Computed values

| formula | system | functional | intrinsic atomic orbital partial charge on iridium [e] | mean q_IAO per Cl ligand [e] |
|---|---|---|---|---|
| [IrCl6]³⁻(aq) | octahedral, singlet | ωB97M-V/SMD//B3LYP-D4 with no outer waters | 0.89 | -0.65 |